DFT results

With r2SCAN ΔSCF on HSE06 geometries, we obtain for a Si atom (bonded to 1 H at 1.48 Å and 4 N at 1.79 to 2.08 Å; bonded to the added H; 1.3 Å into the amorphous Si3N4 from the interface at the N face (000-1) of GaN) at interstitial H (charge -1; 1.0 Å into the amorphous Si3N4 from the interface at the N face (000-1) of GaN) in a stack of polar-oriented GaN with Si3N4 overlayers (remark: atoms' shifts narrowly missed their lab check; one small model of the interface; the frozen core made Si's shifts 12% too large in test molecules) a Si 2p core-level shift with respect to the mean binding energy in the interior of a-Si3N4 without the defect of -0.42 eV.
With HSE06 ΔSCF, we obtain for a Si atom (bonded to 3 O at 1.62 to 1.65 Å and 1 Si at 2.32 Å; 1.3 Å from the defect's centre; 5.2 Å into the amorphous SiO2 from the interface) at an O vacancy (charge 0; 6.2 Å into the amorphous SiO2 from the interface) in a stack of monoclinic HfO2(001) slab supported on non-crystalline SiO2 (remark: atoms' shifts narrowly missed their lab check; one small model of the interface; the frozen core made Si's shifts 12% too large in test molecules) a Si 2p BE shift vs. the same atom without the defect of -0.68 eV.